Within DFT (r2SCAN), PdBi2 (space group Pa-3, #205) is found to have an enthalpy of formation of -0.19 eV/atom.